Calculated properties

MgCdZnO$_3$ (100) (P2$_1$/m) (5.5 Å thin film) was studied in DFT (PBEsol), where its work function equals 4.09 eV.
Within hybrid DFT (HSE06), 2H-MoS$_2$ (P6$_3$/mmc) is found to have a calculated widest gap near the Fermi level of 1.339 eV and a calculated gap between filled and empty levels of 1.339 eV.
Within DFT (PBEsol), Ni$_3$Fe (100) (I4/mmm) (5.3 Å thin film) is found to have a density of states within about 0.2 eV of the Fermi level of 1.244 states/eV per atom, a spin polarisation near the Fermi level of -71.64 % and a largest spin moment on one atom of 3.094 μB.
KScNb2O6 (P4/mmm) was studied in SevenNet-0 (machine-learned potential), where its volume equals 13.1 Å³/atom.
A neutral Si self-interstitial (Si$_{i}$) in IrAgSi$_2$ (Pmn2$_1$) (32-site supercell) was studied in DFT (r2SCAN), where its density of states within about 0.4 eV of the Fermi level equals 0.272 states/eV per atom.
HfZrTiGeO$_8$ (I-4) was studied in SevenNet-l3i5 (machine-learned potential), where its elastic constant C44 equals 36.84 GPa, its highest zone-centre vibration of the computed cell equals 745.1 cm⁻¹, its Poisson's ratio (Hill average) equals 0.407, its longitudinal speed of sound in a polycrystal equals 6.256 km/s, its transverse speed of sound in a polycrystal equals 2.483 km/s and its elastic Debye temperature equals 378.5 K.
Within vdW-DF, a neutral Si-on-C antisite in CSi3 (P-4m2) (32-atom cell) is found to have a density of states within about 0.4 eV of the Fermi level of 0.083 states/eV per atom.
CoPtGeSi (100) (Pmn2$_1$) (5.2 Å thin film) was studied in DFT (PBEsol), where its work function equals 4.81 eV.
MnNi$_2$Ge$_2$ (001) (Cmcm) (9.9 Å thin film) was studied in PET-OMat-S (machine-learned potential), where its surface energy equals 0.83 J/m2.
C16 Al$_2$Cu (101) (9.5 Å thin film) was studied in DFT (PBE), where its surface energy equals 1.13 J/m2.
Li substituting for Hg (LiHg) in HgZn$_3$S$_3$Se (P3m1) (1 of 4 replaced) was studied in DFT (PBE), where its calculated widest gap near the Fermi level equals 0.645 eV and its calculated gap between filled and empty levels equals 0.000 eV.
In3Ga3AsP4Sb (Pm) was studied in PET-OMat-S (machine-learned potential), where its formation energy equals -0.23 eV/atom.
MoIrCuAl$_6$ (Cm) was studied in DFT (PBEsol), where its density of states within about 0.4 eV of the Fermi level equals 0.441 states/eV per atom.
Experiment gives ZnO (P63mc) a band gap of 3.4 eV (wurtzite, 300 K). Within optB88-vdW, wurtzite ZnO (P63mc) is found to have a calculated band gap of 0.96 eV.
Within WC, In substituting for Ge (InGe) (site 6 of 8) in Ge$_2$Si (P3m1) (doped with 12.5% indium) (remark: doubtful) is found to have a net spin moment of the cell of 0.064 μB and a largest spin moment on one atom of 0.018 μB.
Within rev-vdW-DF2, a nanosheet of o-SiP (2-layer stack) is found to have an electron affinity of 4.16 eV.